| crystal | case | method | remark | result |
|---|---|---|---|---|
| α-cristobalite SiO2(101) with a surface NH2 density of 4.9 nm⁻² | band of the symmetric N-H stretch of weakly hydrogen-bonded NH2 bonded to Hf and Si (one mode per cell) at the reacting site after the step N-H* + HfCl4 → N-HfCl3* + HCl, supercell cross-section 1.6 nm² | HSE06-D3(BJ) | one of several forms of this termination; the product may have lower forms | average length of the bonds undergoing the stretching vibration 1.021 angstrom |
| amorphous InGaZnO4 with 6.9 OH per nm² | band of the Si-O stretch of O bonded to Ga and Si (mixed with the Ga-O stretch of O bonded to Ga and Si; one mode per cell) at the reacting site before the step O-H* + O-SiH2(NHtBu)* → (O)2SiH2* + tBuNH2 (earlier: SiH2(NHtBu)2 binds at O-H and loses NHtBu as tBuNH2), 1.2 nm² cell | rev-vdW-DF2 | one small patch, and a learned potential made the glass | average length of the bonds undergoing the stretching vibration 1.639 angstrom |
| clean Ru(0001) | band of the symmetric C-H stretch of CH3 bonded to three Ru (one mode per cell) at the reacting site after the step GaMe3 → GaMe2* + Me*, supercell cross-section 1.0 nm² | rev-vdW-DF2 | the product may have lower forms | average length of the bonds undergoing the stretching vibration 1.126 angstrom |
| fluorinated monoclinic HfO2(-111), with 18.3 F per nm² | band of the Hf-F stretch of F bonded to two Hf (mixed with the antisymmetric Hf-F stretch of F bonded to three Hf; the higher in wavenumber of 2 such; 9 modes per cell), supercell cross-section 1.3 nm² | rev-vdW-DF2 | - | average length of the bonds undergoing the stretching vibration 2.027 angstrom |
| β-Si3N4(0001) with 6.0 NH2 and 6.0 NH per nm² | band of the N-H stretch of hydrogen-bonded NH bonded to two B and Si (one mode per cell) at the reacting site after the step N-H* + B2H6 → N-B2H5* + H2, 1.5 nm² cell | r²SCAN+rVV10 | the product may have lower forms | average length of the bonds undergoing the stretching vibration 1.033 angstrom; Cartesian spring constant between the bonded atoms along the internuclear axis 32.6 eV/Å²; H···N H-bond distance 1.84 angstrom |
| bare Mo(110) | band of the C-H stretch of CH3 bonded to Al and Mo (the higher in wavenumber of 2 such; one mode per cell) at the reacting site after the step AlHMe2 → AlMe2* + H*, 1.1 nm² cell | DFT (PBEsol) | the product may have lower forms | average length of the bonds undergoing the stretching vibration 1.105 angstrom |
| surface-hydroxylated α-Al2O3(0001) with bridge-bonded OH at an areal density of 15.3 nm⁻² | band of the Ru-C stretch of CH bonded to two C and Ru (mixed with the skeletal bend at CH bonded to two C and Ru; the lower in wavenumber of 2 such; one mode per cell) at the reacting site after the step Ru(chd)(CO)3 → Ru(chd)(CO)2* + CO (chd = 1,3-cyclohexadiene), supercell cross-section 1.4 nm² | DFT (PBEsol) | the product may have lower forms | average length of the bonds undergoing the stretching vibration 2.186 angstrom |
| otherwise hydrogen-saturated 2×1 silicon (001) surface | band of the antisymmetric B-H stretch of BH2 bonded to two Si (one mode per cell) at the reacting site after the step BH3(g) → BH2* + H* (at neighbouring atoms of two dimers in one row (bare Si and bare Si)), supercell cross-section 2.4 nm² | DFT (PBEsol) | the product may have lower forms | average length of the bonds undergoing the stretching vibration 1.206 angstrom |